Simulation summary

formula; space group; system; functional; remark; result; observed
ordered Cs0.8K0.2F; I4; -; PET-MAD-S 1.6 (machine-learned potential); -; ΔH_f -2.88 eV atom⁻¹; -
Ba2WO4; I4/mmm; -; r2SCAN; -; calculated E_g 0.00 eV; -
WCu2Ni; P4/mmm; on the lattice of WRu2Ni; r2SCAN; -; lowest zone-centre optic mode frequency (negative when imaginary) 109.8 cm⁻¹; -
LuSb2O4Cl; P4/mmm; -; LDA; doubtful: it includes the strain energy of another functional's geometry; ΔH_f -2.33 eV atom⁻¹; -
Nb2Cr3Mo; R-3m; +0.5% biaxial strain in the (0001) plane; LDA; -; calculated E_g 0.00 eV; -
ordered PdIn0.5Al0.5; P4/mmm; -; r2SCAN; -; "density of states within about 0.2 eV of the Fermi energy 0.314 states/eV per atom; polarization-averaged intraband plasma energy 7.502 eV; ab-plane unscreened plasma frequency 7.806 eV; c-axis Drude plasma frequency 6.854 eV; (ρλ)_avg over directions 9.468 10⁻¹⁶ Ω m²; in-plane ρλ product 8.646 10⁻¹⁶ Ω m²"; -
TaAu4; C2/m; -; SevenNet-l3i5 (machine-learned potential); doubtful: it relaxed to a cell whose proportions differ from the given one's by over 8%; bulk elastic modulus 166 GPa; -
TaCu3; P4/mmm; -; LDA; -; volume per atom 13.0 Å3/atom; -
CsRb2Au3Sb2; R-3m; -; PBEsol; without LO-TO splitting; highest Γ-point phonon frequency 189 cm⁻¹; -
Ni2Fe3; Immm; -; PBEsol; -; "density of states within about 0.2 eV of the Fermi energy 0.909 states/eV per atom; spin polarization P close to the Fermi level -31.34 %; Hill shear modulus 87.39 GPa; VRH-averaged elastic modulus E 227.2 GPa; max. atomic spin moment m_s 2.534 μ_B; isotropic Poisson ratio (VRH) 0.300"; "Fe0.60Ni0.40 (alloy, Fm-3m): shear modulus 72 GPa (paramagnetic-state modulus); Fe0.6Ni0.4 (alloy, Fm-3m): ordered moment 2.44 μB (polycrystal, for Fe, 298 K, disordered, neutron scattering)"
VZr2Se2S4; C2/m; -; r2SCAN; -; "density of states within about 0.4 eV of the Fermi energy 0.322 states/eV per atom; spin polarization P close to the Fermi level 74.60 %; max. atomic spin moment m_s 1.171 μ_B"; -
NiIn2; P4/mmm; -; PBEsol; -; bulk elastic modulus 92 GPa; -
In3P2As; C222; -; HSE06; -; calculated E_g 1.01 eV; -
ordered Ba0.5Sr0.5PdGe3; Amm2; -; LDA; -; ΔH_f -0.64 eV atom⁻¹; -
AcSCl; F-43m; -; r2SCAN; -; "lowest zone-centre optic mode frequency (negative when imaginary) 151.9 cm⁻¹; average ε_∞ 4.326; n_∞ (orientational average) 2.080; birefringence (n_e − n_o) 0.000"; -
YAu4In; Cmmm; -; BLYP; -; ΔH_f -0.52 eV atom⁻¹; -
Y2Au2S3O; Pm; -; LDA; doubtful: it includes the strain energy of another functional's geometry; ΔH_f -1.58 eV atom⁻¹; -
ordered Mg0.8Hg0.2Se0.2Te0.8; I-4; -; HSE06; -; "density 4.546 g/cm3; mean NN distance 2.700 angstrom; a 10.08 angstrom; lattice parameter c 6.382 angstrom; mean distance between the magnesium site and the 4 closest atoms 2.746 angstrom"; -
solid hydrogen peroxide (HO); -; +2.4% biaxial strain parallel to (110); PET-OMat-S+D3(BJ) (machine-learned potential); without LO-TO splitting; highest Γ-point phonon frequency 3168 cm⁻¹; -
TlScF6; R-3; +3.6% strain applied along the [0001] axis; PET-MAD-S 1.6 (machine-learned potential); -; volume per atom 15.1 Å3/atom; -
PtAg5; P4/mmm; -; HSE06; doubtful: it includes the strain energy of another functional's geometry; total-energy difference E − E_P-62m 4.11 meV/atom; -
AuInAg2; P4mm; -; HSE06; without LO-TO splitting; highest Γ-point phonon frequency 142 cm⁻¹; -
SnWMoTe6; Cm; -; r2SCAN+rVV10; without LO-TO splitting; highest Γ-point phonon frequency 258 cm⁻¹; -
KTlInNbTe4; I222; -; PET-OMat-S (machine-learned potential); without LO-TO splitting; highest Γ-point phonon frequency 259 cm⁻¹; -
CdInGaTe4; I-4; -; PBEsol; without LO-TO splitting; highest Γ-point phonon frequency 210 cm⁻¹; -
Zr2VN3; Immm; -; LDA; -; total magnetic moment per atom 0.21 μB per atom; -
ScZrCoZn; P4mm; [001], [100] shear strain component = +1.5%; HSE06; -; calculated E_g 0.00 eV; -
LiCu3TiTe4; P-43m; +4.5% biaxial strain parallel to (111); PBEsol; without LO-TO splitting; highest Γ-point phonon frequency 314 cm⁻¹; -
Al3BN2P2; P-4m2; at a pressure of 12 GPa; HSE06; -; calculated E_g 0.94 eV; -
NbMoGe4; C2/m; -; r2SCAN+SOC; -; density of states within about 0.2 eV of the Fermi energy 0.294 states/eV per atom; -
LaIr3B2; P6/mmm; -; PBEsol; -; density of states within about 0.2 eV of the Fermi energy 0.381 states/eV per atom; -
CoGe2; Fm-3m; at the lattice parameters of CoSi2; optB88-vdW; -; total magnetic moment per atom 0.00 μB per atom; -